Compound  Space group  Functional  Unscreened plasma energy of free electrons [eV]  Least unscreened plasma energy over polarisations [eV]  Lowest plasmon [eV]  Plasmonic quality −ε1/ε2 at 633 nm  Sunlight absorbed by an opaque piece [%]  Daylight through a 10 nm film [%]
TiTaNb14  Cmmm  DFT-r2SCAN  6.53  5.68  10.46  0.22  30  25